Simulation summary

r2SCAN meta-GGA predicts that monoclinic ordered Sc0.1Ga0.1Al0.8N (No. 8) has an energy of mixing ΔE_mix (reference states: GaAl4N5 and ScAl4N5, both in space group Imm2) of 3.883 meV atom⁻¹.